A (010) thin film of SnInAg₂ (thickness ≈ 10 Å, indices referred to the ordered cell) was studied in r2SCAN, where its theoretical band-gap energy equals 0.0 eV.